First-principles data

According to HSE06, the ScAgSe₂ (101̄0) surface in P3̄m1 (slab thickness = 6.7 Å) has an ionization potential (IP) of 6.1 eV. According to r2SCAN+D3(BJ), the (010) surface of Ti2Se3 in P21/m (7.0 Å film) has an ionization potential (IP) of 5.0 eV. According to EV93, the Cd₃O₂Cl₂ (001) surface in P2₁/c (slab thickness = 6.0 Å) has an ionization potential (IP) of 6.0 eV. According to GGA-PBEsol, the Ga₃PAs₂ (100) surface in C2 (slab thickness = 5.9 Å) has an ionization potential (IP) of 5.1 eV. According to HSE06@PBE, the Sr₂PdO₃ (001) surface in Immm (slab thickness = 12.7 Å) has an ionization potential (IP) of 4.1 eV. At the rVV10 level, a 2D form of LaFI₂ in P6₃/mmc (1L) shows an ionization potential (IP) of 6.5 eV. At the r²SCAN level, the Cu₂SnSSe₂ (110) surface in Cmc2₁ (slab thickness = 11.8 Å) shows an ionization potential (IP) of 5.2 eV. At the HSE06 level, the Ga₂AlAsSe₃ (010) surface in Cm (slab thickness = 9.7 Å) (remark: doubtful: the cell's symmetry or starting geometry may have kept it from a lower structure) shows an ionization potential (IP) of 5.8 eV. At the vdW-DF3-opt2 level, a thin film exposing the (010) face of Mg₂BN₂Br (thickness ≈ 10 Å) shows an ionization potential (IP) of 5.4 eV. According to HSE06, the (100) surface of KEuPdO3 in C2/m (6.3 Å film) has an ionization potential (IP) of 4.0 eV. At the MVS level, a 2D form of HfZrSe₂Te₂ in Pm (1L) shows an ionization potential (IP) of 5.3 eV. According to r²SCAN, the NiTa₂O₆ (100) surface in P4₂/mnm (slab thickness = 4.7 Å) has an ionization potential (IP) of 7.3 eV. At the BEEF-vdW level, the Al₄P₂AsSb (112̄0) surface in P3m1 (slab thickness = 4.0 Å) shows an ionization potential (IP) of 5.8 eV. At the r²SCAN level, the Rb₃OI (112̄0) surface in P6₃/mmc (slab thickness = 11.6 Å) shows an ionization potential (IP) of 1.6 eV. According to GGA-PBEsol, the AgZnInSe₃ (010) surface in Cm (slab thickness = 8.3 Å) has an ionization potential (IP) of 5.5 eV. At the HISS level, a thin film exposing the (110) face of Cs₂LiFeCl₆ (thickness ≈ 14 Å) (remark: not the ground state) shows an ionization potential (IP) of 8.3 eV. According to HSE06, a 2D form of Mo₂SSeTe₂ (remark: doubtful) has an ionization potential (IP) of 5.5 eV. At the r²SCAN level, the (11-20) surface of Cd2HgSSe2 in P3m1 (8.5 Å film) shows an ionization potential (IP) of 5.9 eV. At the HSEsol level, the In₂AlNP₂ (010) surface in Imm2 (slab thickness = 9.8 Å) shows an ionization potential (IP) of 4.9 eV. At the GGA-PBEsol level, the (11-20) surface of MgPb2Sn2S5 in R3m (4.0 Å film) shows an ionization potential (IP) of 5.0 eV. At the HSE06@PBE level, the ordered Si₀.₅Ge₀.₅ (010) surface in Cm (H-terminated 3.9 Å slab) shows an ionization potential (IP) of 5.4 eV. At the GGA-PBEsol level, the (11-20) surface of Al4N3P in P3m1 (8.2 Å film) shows an ionization potential (IP) of 4.5 eV. At the r2SCAN+D3(BJ) level, a 2D form of ZrS₃ in P2₁/m (1L) shows an ionization potential (IP) of 6.3 eV. According to HSE06+D3, a 2D form of InGa₃Te₂Se₂ in Cm (N = 2 layers) (remark: doubtful) has an ionization potential (IP) of 5.8 eV.